Computed values

An ultrathin sheet of orthorhombic GaTeCl (Pnnm, no. 58) (layer count 3) was studied in r²SCAN+D3(BJ), where its IP equals 6.81 eV.